Sr2MnWO6 (Fm-3m): calculated and measured properties

Lattice constant a. Calculations give 7.86 Å with PBEsol. Experiment gives 8.01 Å (cubic, (NH4)3FeF6 type).

Density. Calculations give 6.977 g/cm³ with PBEsol. Experiment gives 6.59 g/cm³ (cubic, (NH4)3FeF6 type, calculated from lattice constant).